DFT results

Q: What does r2SCAN give for tetragonal NiPd3Al4 [P4/mmm]?
A: The colour CIELAB (L*) is 67, the colour CIELAB (a*) is 23, the colour CIELAB (b*) is 5 and the colour CIELAB (C*) is 23.

Task: estimate the r2SCAN+rVV10 result for RbKSn2As2 [P3m1].
Answer: electron density of states mass 0.12 m_e, effective density of conduction states at 300 K 1e+18 per cm³, distance to the next conduction band 0.57 eV, hole mass 0.39 m_e, hole density of states mass 1.1 m_e and effective density of valence states at 300 K 3.1e+19 per cm³